Simulation summary

We ran r²SCAN on the V_O-H_i associate in monoclinic zirconium dioxide (P21/c) (defect charge +1, O site with CN = 3, C1 point symmetry) (remark: the H fills the vacancy) and found that its mean H–Zr distance (defect H to 3 Zr neighbours) is 2.171 Å and its total spin magnetic moment is 0 μ_B.